According to DFT (PBEsol), Mg5ZnO6 in P4/mmm (at 1.5 GPa) has a lowest optical phonon at the zone centre (negative if imaginary) of 121.2 cm⁻¹, a mean lattice thermal conductivity at 300 K of 22.35 W/(m K), a lattice thermal conductivity across the c axis at 300 K of 26.02 W/(m K), a lattice thermal conductivity along the c axis at 300 K of 15.01 W/(m K) and a mean lattice thermal conductivity at 300 K with a single isotope of each element of 23.56 W/(m K).